First-principles data

* cadmoselite (CdSe), point defect Sb_Cd: DD-RSH-CAM + a hydrogenic model with r2SCAN's band mass (remark: spin-orbit coupling matters here, and is left out) E(+1/0) - E_VBM 2.09 eV, donor ionization energy (+1/0) 0.02 eV
* cubic In4AsP3 (P-43m), point defect Cr_i, an ordered alloy: DD-RSH-CAM (remark: a lower state may be missing; less sure for a partly filled d or f shell; a charge may not be stable; this method missed its lab check) E(+2/+1) - E_VBM 0.28 eV, E_CBM - E(+2/+1) 0.89 eV
* wurtzite GaN (P6_3mc), point defect Na_Ga, in its lowest form at each charge: HSE06 (remark: not checked against measurements) E(−1/−2) - E_VBM 1.30 eV, dε(-1/-2)/dP, referenced to the VBM 0 meV/GPa, shift per unit pressure of the (-1/-2) trap depth measured from the conduction band edge, E_C − E_T 38 meV/GPa
* Dy2O3 (Ia-3), interstitial W: DD-RSH-CAM (remark: a lower state may be missing; spin-orbit coupling matters here, and is left out; less sure for a partly filled d or f shell; an unsure finite-size correction; the host's gap may be too wide; this method missed its lab check) E(+6/+5) - E_VBM 2.26 eV, E_CBM - E(+6/+5) 4.48 eV
* triclinic HfZrO4 (P-1), point defect W_Zr, an ordered alloy: DD-RSH-CAM (remark: spin-orbit coupling matters here, and is left out; less sure for a partly filled d or f shell) E(+2/+1) - E_VBM 3.38 eV, E_CBM - E(+2/+1) 3.13 eV, E(+1/0) - E_VBM 4.01 eV, donor ionization energy (+1/0) 2.50 eV
* hexagonal BN, point defect Mo_i: DD-RSH-CAM (remark: a lower state may be missing; less sure for a partly filled d or f shell; this method missed its lab check) E(0/−2) - E_VBM 6.41 eV, E_CBM - E(0/−2) 0.32 eV
* an adatom of Cl on free-standing monolayer 2H-WSe2: dielectric-dependent range-separated hybrid r2SCAN (remark: such values missed their lab check) E(+1/0) - E_VBM 0.12 eV, donor ionization energy (+1/0) 2.45 eV, charge-state transition energy E(+1/0) on the absolute vacuum scale -5.64 eV, acceptor ionization energy (0/−1) 1.06 eV, E_CBM - E(0/−1) 1.52 eV, charge-state transition energy E(0/-1) on the absolute vacuum scale -4.71 eV
* m-HfO2, point defect Li_i, net spin 0 μB at charge +1 and 1 μB at charge 0: HSE06 (remark: one charge is never the lowest (negative U)) E(+1/0) - E_VBM 5.44 eV, donor ionization energy (+1/0) 0.28 eV
* rhombohedral ZnInGaO4 (R3m), point defect Re_In: HSE06 (remark: spin-orbit coupling matters here, and is left out; less sure for a partly filled d or f shell; the host's gap may be too narrow) E(+4/+3) - E_VBM 0.43 eV, E_CBM - E(+4/+3) 2.61 eV, E(+3/+2) - E_VBM 0.97 eV, E_CBM - E(+3/+2) 2.07 eV, E(+2/+1) - E_VBM 1.49 eV, E_CBM - E(+2/+1) 1.55 eV
* β-Ga2O3 (C2/m), point defect B_Ga, on the 4i site with 4 O neighbours at a mean 1.85 Å: HSE06 (remark: the carriers may be the host's own; a charge may not be stable; the host's gap may be too narrow) E(+2/+1) - E_VBM 0.46 eV, E_CBM - E(+2/+1) 3.76 eV
* B-Nb2O5 (C2/c), point defect Na_i: r2SCAN with HSE06 band edges + a polaron self-interaction correction (remark: a lower state may be missing; the host's gap is unsure) E(+1/0) - E_VBM 3.85 eV, donor ionization energy (+1/0) 0.21 eV
* V_S–C_S vacancy–substitution complex, coplanar, in isolated monolayer 2H-WS2: r2SCAN+rVV10 (remark: such values missed their lab check) E(−1/−2) - E_VBM 2.31 eV, E_CBM - E(−1/−2) -0.34 eV, charge-state transition energy E(-1/-2) on the absolute vacuum scale -3.64 eV
* tetragonal BaTiO3 (P4mm), interstitial N: r2SCAN with HSE06 band edges (remark: the perfect host is probably unstable at 0 K; a lower state may be missing; the host's gap is unsure) E(+3/+2) - E_VBM 1.22 eV, E_CBM - E(+3/+2) 2.09 eV, E(+2/0) - E_VBM 1.75 eV, E_CBM - E(+2/0) 1.56 eV, acceptor ionization energy (0/−1) 2.34 eV, E_CBM - E(0/−1) 0.96 eV
* orthorhombic Si2ON2 (Cmc2_1), point defect As_i: r2SCAN with HSE06 band edges (remark: a lower state may be missing; the host's gap may be too narrow) E(+1/0) - E_VBM 3.33 eV, donor ionization energy (+1/0) 3.29 eV, acceptor ionization energy (0/−1) 3.98 eV, E_CBM - E(0/−1) 2.63 eV
* Zn2SnO4 (P4122), Er on Zn's site, on the 4c site with 4 O neighbours at a mean 1.99 Å: HSE06 + a hydrogenic model with r2SCAN's band mass (remark: the host's gap may be too narrow; this method missed its lab check; 4f levels left out) E(+1/0) - E_VBM 3.30 eV, donor ionization energy (+1/0) 0.03 eV
* θ-Al2O3 (C2/m), Si on Al's site next to a vacancy of O, in its lowest form at each charge: HSE06 (remark: not checked against measurements) E(+1/0) - E_VBM 5.50 eV, dε(+1/0)/dP, referenced to the VBM 3 meV/GPa, shift per unit pressure of the (+1/0) trap depth measured from the conduction band edge, E_C − E_T 42 meV/GPa